At the ωB97M-V/SMD//B3LYP-D4 level, the aqueous cleavage of the Ti-O bond of Ti(OSiH3)2(OH)-OSiH3 (a cluster model of a silicate of Ti) by H3PO4 (3 further explicit waters, etchant at 1 mol/L, a path on which the metal first binds the new group) (remark: this method missed its lab check; no saddle was found, so a constrained structure stands in for it; includes the metal's uptake of water; the metal may hold too few waters; forms with a further bridge, which can be much lower, were left out) shows a Gibbs energy ΔG of the Ti–O bond-breaking transition state TS3 at 25 °C referenced to infinitely separated reactants of 24.5 kJ mol⁻¹.
At the r2SCAN on r2SCAN+rVV10 geometries level, the reaction Si-N + HCl → Si-Cl + H-N of one molecule with one Si-N bond in non-crystalline Hf2Si2O5N2 (cleavage of one typical 1.72 Å bond between the attacked Si (bonded to 2 O, 2 N) and N (bonded to 3 Si, at 109° and 128° to the cleaved bond)) (remark: the same calculation in r2SCAN+rVV10 missed its lab check on reaction energies; a learned potential made the glass; other bonds change too; the search is unsure in glasses with a metal; the attacked bond doesn't fully break) shows an E(product) − E(empty glass) − E(free molecule) of 1.05 eV.
At the DD-RSH-CAM level, Sn on Te's site in Bi3SbTe6 (R-3m) (an ordered alloy, on the 6c site with 3 Bi neighbours at a mean 3.07 Å) (remark: a further charge may be stable; this method missed its lab check) shows a lowest stable charge state of -2 e.
According to rev-vdW-DF2, the reaction HCOOH* → HCO* + OH* on Ru(10-15) precovered with 1.2 dmpd per nm² (1.69 nm² cell, dmpd: 2,4-dimethylpentadienyl) (remark: not checked against measurements) has a surface reaction energy ΔE, each adsorbate in its own cell of -1.06 eV.